Computed values

Within r2SCAN+rVV10, the reaction Co* + Al(CH3)3(g) → [1 Al in Co's place, with 1 CH3 adsorbed]* + Co(CH3)2(g) at a top Co atom (originally bonded to 5 O) on clean (100) surface of CoO (1.42 nm² cell) (remark: not checked against measurements) is found to have a reaction energy of the conversion of -0.09 eV.